Computed values

When a V(N) (q = 0) center (site 1 of 5) in monoclinic Hf₆Zr₂C₃N₅ (space group Cm) (48-atom cell) is calculated with HSE06, the DOS within ~0.4 eV of E_F is 0.212 states/eV per atom.
We ran MACE-MPA-0 (machine-learned potential) on the (0 0 1) face of monoclinic KMnCl₃ (space group P2₁/m) (8.0 Å film) (remark: not the ground state) and found that its surface formation energy is 0.07 J/m2.